DFT results

## gas-phase reaction SiMeCl3 + HF → SiFCl3 + CH4
transition-state theory on ωB97M-V//PBE0-D3(BJ) results
remark: not checked against measurements; the barrier from the reactants' complex may be much higher
log10 of the reaction frequency per molecule (s⁻¹) in 100 Pa of co-reactant at 200 °C: -16.0
log10 of the reaction frequency per molecule (s⁻¹) in 100 Pa of co-reactant at 300 °C: -12.8
log10 of the reaction frequency per molecule (s⁻¹) in 100 Pa of co-reactant at 400 °C: -10.5

## the gas-phase reaction GeI4 + HF → GeFI3 + HI
transition-state theory on ωB97M-V//PBE0-D3(BJ) results
remark: not checked against measurements; the barrier from the reactants' complex may be much higher
log10 of the reaction frequency per molecule (s⁻¹) in 100 Pa of co-reactant at 200 °C: -10.2
log10 of the reaction frequency per molecule (s⁻¹) in 100 Pa of co-reactant at 300 °C: -7.8
log10 of the reaction frequency per molecule (s⁻¹) in 100 Pa of co-reactant at 400 °C: -6.1